mBJ predicts that MgZn5S3Se3 (P3m1) has a directionally averaged hole effective mass (harmonic mean) of 0.577 m_e.